Computed values

Q: What does r2SCAN+rVV10 give for Pb2InTe2Br [Cmcm]?
A: The computed smallest direct bandgap minus fundamental bandgap of an isolated layer is 0.00 eV, the depth of the highest occupied state below the vacuum level in an isolated layer is 4.14 eV, the vacuum level offset ΔE_vac between the two sides of an isolated layer is 0.00 eV, the computed band gap increase from bulk to freestanding monolayer is 0.94 eV and the areal magnetization of an isolated monolayer is 0 μB per nm².

Task: estimate the rev-vdW-DF2 result for SrPb2SbAs [R3m].
Answer: computed smallest direct bandgap minus fundamental bandgap of an isolated layer 0.00 eV, depth of the highest occupied state below the vacuum level in an isolated layer 3.88 eV, vacuum level offset ΔE_vac between the two sides of an isolated layer 0.42 eV, computed band gap increase from bulk to freestanding monolayer 0.10 eV and areal magnetization of an isolated monolayer 0 μB per nm²

Task: estimate the r2SCAN+D4 result for In2Se7 [P2_1/c].
Answer: computed smallest direct bandgap minus fundamental bandgap of an isolated layer 0.00 eV, depth of the highest occupied state below the vacuum level in an isolated layer 5.38 eV, vacuum level offset ΔE_vac between the two sides of an isolated layer 0.00 eV, computed band gap increase from bulk to freestanding monolayer 0.13 eV and areal magnetization of an isolated monolayer 0 μB per nm²

Task: estimate the rev-vdW-DF2 result for BaSn2As2 [R-3m].
Answer: computed smallest direct bandgap minus fundamental bandgap of an isolated layer 0.00 eV, depth of the highest occupied state below the vacuum level in an isolated layer 4.50 eV, vacuum level offset ΔE_vac between the two sides of an isolated layer 0.00 eV, computed band gap increase from bulk to freestanding monolayer 0.74 eV and areal magnetization of an isolated monolayer 0 μB per nm²